Computed values

Crystal, Space group, Case, Functional, Remark, Result, observed
P63/mmc MoSe2(0001) on R-3m Bi2Te3(0001), -, -, r2SCAN+rVV10 with HSE06 band edges, -, valence band lineup (film measured from the substrate) -0.06 eV; conduction band lineup (film measured from the substrate) 1.25 eV, -
LaCuOS, P4/nmm, -, r2SCAN + spin-orbit coupling, -, "intrinsic charge-carrier density (ni, 900 K) 1e+15 cm⁻³", -
rhombohedral TiSnS2, No. 166, -, DFT-r2SCAN, -, visible light transmittance of a 10 nm film 39 %, -
"Se-Ga glass (17 at.% Ga, balance Se)", -, -, r2SCAN with HSE06's shift, -, calculated Eg (Tauc) 1.350 eV, -
trigonal YCuSeS, No. 156, hole transport, HSE06 + spin-orbit coupling, -, highest power factor normalised by the relaxation time at 300 K with a Seebeck coefficient of magnitude no less than 100 microvolts per K 6.4 ×10¹⁰ W/(m K² s); highest power factor normalised by the relaxation time at 600 K with a Seebeck coefficient of magnitude no less than 100 microvolts per K 27 ×10¹⁰ W/(m K² s), -
monoclinic MnNi4Sn, No. 12, -, r2SCAN + spin-orbit coupling, -, Mn orbital moment for magnetization along the b axis 0.018 μB; μ_orb of Mn (spins ∥ [0.11 0 1]) 0.019 μB, -
orthorhombic Y3Ir2PdIn2Sn, No. 38, -, DFT-r2SCAN, -, Ir-site Vzz 36.3 ×10²¹ V/m²; asymmetry parameter of the electric field gradient at Ir 0.22; absolute value of eQV_zz/h at the iridium nucleus 715 MHz; maximum iridium nuclear quadrupole resonance (NQR) frequency 361 MHz, -
24R-carborundum, -, -, DFT-r2SCAN, -, electron Fröhlich parameter αe 0.465; Fröhlich coupling constant α for holes 0.648; hole-polaron binding energy Eb 79 meV; polaron effective mass mp* (holes) 1.6 m₀, -
C15 MgCu2, -, -, SCAN, -, shear modulus (isotropic average) 44.0 GPa; isotropic Young's modulus 116 GPa; effective isotropic Poisson ratio 0.316; second-order elastic constant C11 150 GPa; second-order elastic constant C12 82.7 GPa; second-order elastic constant C13 82.7 GPa, "shear modulus = 36 GPa (Voigt average from measured stiffnesses), C11 = 125 GPa, C12 = 71.7 GPa"
orthorhombic HfTaCo2, No. 63, -, r2SCAN + spin-orbit coupling, -, local orbital moment on Ta for spin quantisation along the a axis -0.058 μB; μ_orb of Hf (spins ∥ c) -0.006 μB; μ_orb of Ta (spins ∥ c) -0.058 μB, -
monoclinic diantimony tritelluride, No. 12, "tellurium on the antimony site, Wyckoff position 4i (0.24, 0, 0.68)", DFT-HSE06, further charges may be stable, (1+/1−) level relative to the valence band maximum 0.43 eV; (1+/1−) level's depth below the conduction band minimum 0.08 eV, -
ThOs4As12, Im-3, -, DFT-r2SCAN, -, Os-site Vzz 11.0 ×10²¹ V/m²; asymmetry parameter of the electric field gradient at Os 0.00; absolute value of eQV_zz/h at the osmium nucleus 229 MHz; maximum osmium nuclear quadrupole resonance (NQR) frequency 115 MHz, -
bixbyite dysprosium sesquioxide, -, for T = 600 K, DFT-r2SCAN, -, lattice thermal conductivity 6.2 W m⁻¹ K⁻¹; isotopically pure lattice thermal conductivity 6.2 W m⁻¹ K⁻¹; lattice thermal conductivity κL for 100 nm grains 3.9 W m⁻¹ K⁻¹; thermal diffusivity α (lattice only) 2.4 mm²/s; ρc_v 2.63 MJ/(m³ K); heat-capacity-weighted phonon–phonon linewidth in per cent of frequency 3.0, -
tetragonal Ru2CrAl, No. 123, -, r2SCAN + spin-orbit coupling, -, μ_orb of Ru (spins ∥ c) 0.026 μB; μ_orb of Cr (spins ∥ c) 0.016 μB; local orbital moment on Ru for spin quantisation along the a axis 0.019 μB; local orbital moment on Cr for spin quantisation along the a axis 0.003 μB, -
Co3GaAl2, P4/mmm, -, DFT-r2SCAN, -, lowest-energy plasmon 19.06 eV, -
B-ditantalum pentoxide, -, iron at an interstitial site, r2SCAN with HSE06 band edges, further charges may be stable, (1+/0) level relative to the valence band maximum 4.16 eV; (1+/0) level's depth below the conduction band minimum 0.53 eV, -